Simulation summary

Y2Pd3ZnSi4 (space group P-4m2), Co(Pd) (4-fold site), 1/12 substitution by HSE06 → substitutional energy 1.85 eV
ZnN6 (space group C2), Tl(Zn), 1/4 substitution by PBEsol → substitutional energy 2.25 eV
Ag6InAl (space group R-3), Cd substituting for In, 1 in 4 by PET-OMat-S (machine-learned potential) → substitutional energy 0.08 eV
cubic Laves phase YCo2, Hf(Y), 1/8 substitution by MS2 (remark: doubtful: it includes the strain energy of another functional's geometry) → substitutional energy -0.46 eV
YScO3 (space group Pnma), Cr(Sc), 1/8 substitution by r2SCAN+rVV10 (remark: doubtful: it includes the strain energy of another functional's geometry) → substitutional energy 3.44 eV
NiAl (space group I41/amd), Zn substituting for Al, 1 in 18 by r2SCAN → substitutional energy 0.79 eV
In2Ga2SeTe3 (space group P3m1), Cd substituting for In (site 1 of 2), 1 in 8 by r2SCAN+D3(BJ) → substitutional energy 0.75 eV
V2O5 (space group C2/m), N(O) (3-fold site), 1/20 substitution by MS-B86bl (remark: doubtful: it includes the strain energy of another functional's geometry) → substitutional energy 4.53 eV
Cd3Zn3Se2Te4 (space group P3m1), Ga(Cd) (site 1 of 3), 1/12 substitution by r2SCAN → substitutional energy 0.99 eV
Y3WO7 (space group C2221), Se(O) (site 2 of 5), 1/28 substitution by PBEsol → substitutional energy 5.40 eV
BaGaAl (space group P4/nmm), Hg substituting for Ga, 1 in 8 by PBEsol → substitutional energy 0.15 eV
Ti2VO6 (space group C222), In(V), 1/4 substitution by HSE06 → substitutional energy 3.45 eV